Calculated properties

A cadmium atom occupying a gold lattice site in Y₂Au (Pnma, orthorhombic) (1 out of 8) was studied in PBEsol, where its near-Fermi-level density of states (DOS, window half-width ≈ 0.4 eV) equals 0.846 states/eV per atom. Within rev-vdW-DF2, a neutral vacancy on the platinum sublattice in La₃Pt₂NiIn₃ (P31m, trigonal) (cell size N_atoms = 27) is found to have a near-Fermi-level density of states (DOS, window half-width ≈ 0.4 eV) of 0.725 states/eV per atom. A neutral vacancy on the hafnium sublattice (next to 6 Hf, 2 Ir and 6 Zn) in Hf₄IrZn₃ (Pmmm, orthorhombic) (cell size N_atoms = 32) was studied in HSE06, where its near-Fermi-level density of states (DOS, window half-width ≈ 0.4 eV) equals 0.353 states/eV per atom. Within MS-PBEl, ZrVSe₄ (P2/m, monoclinic) is found to have a near-Fermi-level density of states (DOS, window half-width ≈ 0.4 eV) of 0.386 states/eV per atom, a spin polarization near the Fermi level of 66.03 % and a largest single-site spin moment (m_max) of 1.449 μ_B. Within PBEsol+D3(BJ), In2TeSe (R-3m) is found to have a near-Fermi-level density of states (DOS, window half-width ≈ 0.4 eV) of 0.483 states/eV per atom. CoIrAl₂O₈ (Immm, orthorhombic) was studied in LDA+U, where its near-Fermi-level density of states (DOS, window half-width ≈ 0.4 eV) equals 0.347 states/eV per atom, its spin polarization near the Fermi level equals -9.58 % and its largest single-site spin moment (m_max) equals 0.785 μ_B. A neutral vacancy on the platinum sublattice in NbPt (P4/mmm, tetragonal) (cell size N_atoms = 32) was studied in BEEF-vdW, where its near-Fermi-level density of states (DOS, window half-width ≈ 0.4 eV) equals 0.714 states/eV per atom. La₁₄YAl (P4/mmm, tetragonal) was studied in HSE06, where its near-Fermi-level density of states (DOS, window half-width ≈ 0.4 eV) equals 1.202 states/eV per atom.